Simulation summary

According to r²SCAN, Ta₃Pb [I4̄2m] has a calculated density of 15.54 g/cm^3, an average nearest-neighbour interatomic distance of 2.784 Å, a unit cell dimension a of 10.61 Å, a unit-cell edge length c of 5.697 Å and an average of the 9 shortest interatomic distances from the Pb site of 2.934 Å. According to r²SCAN, PdSn₃P₄ [Pmm2] has a calculated density of 4.975 g/cm^3 and an average nearest-neighbour interatomic distance of 2.443 Å. According to MACE-MPA-0 (machine-learned potential), WRu₄ [I4/m] (with the lattice vectors of WAl₄) has a C44 of 177.3 GPa, a Poisson's ratio (Voigt–Reuss–Hill average) of 0.319, a longitudinal wave velocity of the polycrystalline aggregate of 5.778 km/s, a polycrystalline shear wave velocity of 2.977 km/s and an elastic Debye temperature θ_D of 406.1 K. At the r2SCAN+D3(BJ) level, PtTa2Te6 [P-1] shows a unit cell dimension a of 3.649 Å, a b of 8.067 Å, a unit-cell edge length c of 8.799 Å, a calculated density of 9.003 g/cm^3, an average nearest-neighbour interatomic distance of 2.721 Å and a distance from tellurium to the closest atom in its first coordination shell of 2.667 Å. At the r²SCAN level, CoCuP [F4̄3m] shows a ΔE_f of -0.2 eV/atom. At the r²SCAN level, Pb₂GeO₄ [Pmc2₁] shows an atomic volume of 17 Å³/atom. At the r2SCAN+D3(BJ) level, AuS₂Cl [C222₁] (under uniaxial strain of -1% in the [100] direction) shows a photon energy at which the absorption coefficient reaches 10 μm⁻¹ of 1.502 eV, a R at 589 nm of 45.92 %, a real part of the complex refractive index at 589 nm of 3.567, an extinction coefficient k at 589 nm of 2.351, a real part of the complex refractive index at 193 nm of 2.029 and an extinction coefficient k at 193 nm of 1.224. At the HSE level, LuMn₆Se₈ [Fm3̄m] (under uniaxial strain of +1% in the [111] direction) (remark: not the ground state) shows a computed bandgap of 0.0 eV. At the LDA level, Mo2CrRhN [P4/mmm] (remark: doubtful: it includes the strain energy of another functional's geometry) shows a ΔE_f of -0.4 eV/atom. According to GFN1-xTB (tight binding), Cu2ZnBr2I2 [P1] has a polycrystalline shear wave velocity of 1.493 km/s and an elastic Debye temperature θ_D of 159.5 K. According to HSE06+D3, BiNO₂F₆ [Cmmm] has a computed bandgap of 5.3 eV. At the rev-vdW-DF2 level, ZrVSe₄ [P2/m] shows an atomic volume of 22 Å³/atom.